an isolated neutral S–Hf atom pair (lowest electronic state found, positive if the Hf end is positive) was studied in scalar-relativistic r2SCAN, where its dipole moment at R = 0.6 Å equals 2.94 D, its dipole moment at R = 0.7 Å equals 2.80 D, its dipole moment at R = 0.8 Å equals 2.49 D, its dipole moment at R = 0.9 Å equals 0.74 D, its dipole moment at R = 1 Å equals 1.19 D and its dipole moment at R = 1.1 Å equals 0.74 D.

Within ωB97M-V without VV10//ωB97X-D3(BJ), gaseous AlMe2(NEtMe) (name: (ethylmethylamido)dimethylaluminium) is found to have a μ of 0.26 D.

gaseous Ru(CO)3(CNMe) (name: tricarbonyl(methyl isocyanide)ruthenium) was studied in ωB97M-V without VV10//ωB97X-D3(BJ), where its μ equals 6.64 D.

gaseous IrCl3(OH) (name: trichloro(hydroxo)iridium) was studied in ωB97M-V without VV10//ωB97X-D3(BJ), where its μ equals 1.13 D.